First-principles data

HSE06 hybrid DFT run on MgAl2O4 spinel (Fd-3m), Gd on Mg's site, with the pure elements as reservoirs (remark: a lower state may be missing; the guest's 4f shell is frozen; not checked against measurements) finished: E_form (E_F at midgap) = -0.03 eV, favored charge state for the Fermi level at the gap center = 1 e, formation energy at the VBM for charge state +1 = -3.62 eV
r2SCAN+rVV10 with HSE06 band edges run on cadmium telluride (CdTe), Cd-site Zn (Zn(Cd)), using elemental reference phases for the atomic chemical potentials (remark: not checked against measurements) finished: E_form (E_F at midgap) = 0.04 eV, favored charge state for the Fermi level at the gap center = 0.00 e
rev-vdW-DF2 with HSE06 band edges run on Mg3CdTe4 (P-43m), Ti on Cd's site, an ordered alloy, with the pure elements as reservoirs (remark: not checked against measurements) finished: E_form (E_F at midgap) = 0.66 eV, favored charge state for the Fermi level at the gap center = 1 e
rev-vdW-DF2 with HSE06 band edges run on ordered Mg₀.₁₂₅Zn₀.₈₇₅Se (F4̄3m, #216), Mg-site Ag (Ag(Mg)), ordered alloy, chemical potentials referenced to the elemental phases (remark: not checked against measurements) finished: E_form (E_F at midgap) = 2.98 eV, favored charge state for the Fermi level at the gap center = -1 e
HSE06 hybrid DFT run on silicon carbodiimide nitride (Si₂CN₄) (Aea2, #41), Mn interstitial defect (Mnᵢ), using elemental reference phases for the atomic chemical potentials (remark: a lower state may be missing; a hybrid suits this metal reservoir poorly; not checked against measurements) finished: E_form (E_F at midgap) = 1.46 eV, favored charge state for the Fermi level at the gap center = 1 e, formation energy at the VBM for charge state +2 = -4.07 eV, formation energy at the VBM for charge state +1 = -1.43 eV, formation energy at the VBM for charge state 0 = 2.01 eV, formation energy at the VBM for charge state -1 = 5.76 eV
HSE06 hybrid DFT run on ordered In₀.₁₂₅Al₀.₈₇₅N (Cm, #8), In-site K (K(In)), ordered alloy, chemical potentials referenced to the elemental phases (remark: not checked against measurements) finished: E_form (E_F at midgap) = 5.72 eV, favored charge state for the Fermi level at the gap center = -1 e, formation energy at the VBM for charge state +2 = 4.48 eV, formation energy at the VBM for charge state +1 = 5.05 eV, formation energy at the VBM for charge state 0 = 6.22 eV, formation energy at the VBM for charge state -1 = 7.99 eV
rev-vdW-DF2 with HSE06 band edges run on ordered In₀.₂₅Al₀.₇₅P (P4̄3m, #215), In-site Hf (Hf(In)), ordered alloy, chemical potentials referenced to the elemental phases (remark: not checked against measurements) finished: E_form (E_F at midgap) = -0.09 eV, favored charge state for the Fermi level at the gap center = 1 e